First-principles data

* Ga3AlN4 in P3m1, Zn substituting for Al, under +3% of biaxial strain in the (0001) plane, 1 in 4: DFT (PBEsol) calculated widest gap near the Fermi level 1.804 eV, calculated gap between filled and empty levels 0.000 eV; vs measured: Al0.25Ga0.75N (alloy, amorphous): optical gap 4.1 eV (film, from transmission cutoff near 300 nm, UV-visible transmission)
* K3BaSe2Cl in P4/mmm, No. 123: HSE06 hybrid DFT calculated widest gap near the Fermi level 1.877 eV, calculated gap between filled and empty levels 1.877 eV
* Ga2AlAsSb2 in Imm2, No. 44: PW91 calculated widest gap near the Fermi level 0.287 eV, calculated gap between filled and empty levels 0.287 eV
* BN in Cmc21, C substituting for N, under +1.6% of biaxial strain in the (11-20) plane, 1 in 16: GFN1-xTB (tight binding) calculated widest gap near the Fermi level 9.011 eV, calculated gap between filled and empty levels 0.000 eV; vs measured: undoped BN (hexagonal (h-BN), P63/mmc): band gap 5.8 eV (reflection)
* InScAlN3 in P3m1, No. 156, O on the N site (next to 3 In and 3 Sc), 8.33% O-doped: DFT (PBE) calculated widest gap near the Fermi level 1.798 eV, calculated gap between filled and empty levels 0.000 eV
* SiGe in I-4m2, No. 119, In on the Si site (next to 2 Ge and 2 Si), substitution level 1/15: r2SCAN meta-GGA calculated widest gap near the Fermi level 0.590 eV, calculated gap between filled and empty levels 0.000 eV; vs measured: Si0.5Ge0.5 (alloy, amorphous): optical gap 1.43 eV (film, hydrogenated a-Si,Ge:H, about 50 at.% Ge, magnetron sputtered, Tauc plot)
* Cd3HgTe4 in P-43m, No. 215, Se on the Te site, substitution level 1/16: PBE+D3(BJ) calculated widest gap near the Fermi level 0.292 eV, calculated gap between filled and empty levels 0.292 eV; vs measured: Cd0.75Hg0.25Te (alloy, F-43m): optical gap 1.03 eV (film, electrodeposited, annealed at 300 C, optical absorption)
* In3GaN4 in P3m1, No. 156, neutral antisite In on the Ga sublattice, supercell of 32 atoms: HSE06+D3(BJ) calculated widest gap near the Fermi level 1.030 eV, calculated gap between filled and empty levels 1.030 eV
* InGa3S4 in P3m1, No. 156: DFT-LDA calculated widest gap near the Fermi level 1.149 eV, calculated gap between filled and empty levels 1.149 eV
* WMo3S3Se5 in P3m1, No. 156, As on the Se site (site 3 of 5), 6.67% As-doped: SCAN calculated widest gap near the Fermi level 0.731 eV, calculated gap between filled and empty levels 0.000 eV
* Al6PAs5 in Cm, No. 8, Sb on the As site (site 3 of 5), substitution level 1/10: HSE06@PBE calculated widest gap near the Fermi level 1.776 eV, calculated gap between filled and empty levels 1.776 eV
* AlGaZnO4 in Imma, No. 74, Li on the Zn site, substitution level 1/4: r2SCAN meta-GGA calculated widest gap near the Fermi level 4.215 eV, calculated gap between filled and empty levels 0.000 eV
* Cd3HgZnSe5 in Cm, No. 8: DFT (PBEsol) (remark: doubtful: it relaxed to a cell whose proportions differ from the given one's by over 8%) calculated widest gap near the Fermi level 0.212 eV, calculated gap between filled and empty levels 0.212 eV
* HgIn2S4 in I41/amd, Sn substituting for In, 1 in 8: optB88-vdW calculated widest gap near the Fermi level 0.236 eV, calculated gap between filled and empty levels 0.000 eV; vs measured: undoped HgIn2S4 (spinel, Fd-3m): band gap 2.0 eV
* SnGeSeTe in R3m: DFT-LDA calculated widest gap near the Fermi level 0.264 eV, calculated gap between filled and empty levels 0.264 eV
* Ge2SSe, In on the Ge site (next to 2 S and 1 Se) in a sheet, substitution level 1/16: HSEsol calculated widest gap near the Fermi level 0.687 eV, calculated gap between filled and empty levels 0.154 eV, net spin moment of the cell 1 μB, largest spin moment on one atom 0.260 μB
* ZrSiC2 in P63mc, Sc substituting for Zr, 12.5% Sc: DFT (PBE) calculated widest gap near the Fermi level 0.450 eV, calculated gap between filled and empty levels 0.000 eV
* BaCaW2O8 in I-4, Y substituting for Ca, 1 in 4: r2SCAN meta-GGA calculated widest gap near the Fermi level 3.946 eV, calculated gap between filled and empty levels 0.000 eV
* InAl2GaO6 in R3, No. 146, Si on the Al site (site 1 of 2), 25% Si-doped: TPSS calculated widest gap near the Fermi level 2.462 eV, calculated gap between filled and empty levels 0.000 eV
* GaAlN2 in Pmc2_1, No. 26, Zn on the Al site, substitution level 1/8: DFT (PBEsol) (remark: doubtful: the moment doesn't fit the electron count, so bands are partly filled on this k-mesh) calculated widest gap near the Fermi level 2.546 eV, calculated gap between filled and empty levels 0.000 eV
* Sc2Se2Te in R3m, No. 160, neutral Se-site vacancy (6-fold site), (0001)-oriented, in-plane biaxial strain of -1%, supercell size 35 atoms: revPBE calculated widest gap near the Fermi level 0.296 eV, calculated gap between filled and empty levels 0.296 eV
* Sn2Si3Ge5 in Cm, No. 8: HSE06 hybrid DFT calculated widest gap near the Fermi level 0.997 eV, calculated gap between filled and empty levels 0.997 eV
* InGa2Al3N6 in Cm, No. 8, C on the N site (next to 1 Al, 1 Ga and 2 In), substitution level 1/18: HSE06@PBE calculated widest gap near the Fermi level 1.309 eV, calculated gap between filled and empty levels 1.202 eV, net spin moment of the cell 1 μB, largest spin moment on one atom 0.179 μB
* Si2N2O in Cmc21, P substituting for O, 1 in 6: DFT (PBEsol) calculated widest gap near the Fermi level 3.184 eV, calculated gap between filled and empty levels 0.926 eV